Formula  Symmetry  Method  Remark  Result  measured
BeAl<sub>2</sub>SeS<sub>3</sub>  Pnma, orthorhombic  r2SCANh  -  net magnetic moment 0.00 μB per atom  -
Ca4Ni3C18  P-3m1  r2SCAN+rVV10  the magnetic order is undecided  largest atomic moment 0.53 μB; magnetisation 0.03 T; size of the spin polarisation at Fermi level 14 %  -
Rb<sub>2</sub>NdScSe<sub>4</sub>  R-3m, rhombohedral  r2SCAN+rVV10  -  formation energy -1.92 eV per atom  -
Zr2Cu  I4/mmm  DFT-PBE  -  computed band gap 0.00 eV  band gap = 0 eV (a metal, no gap)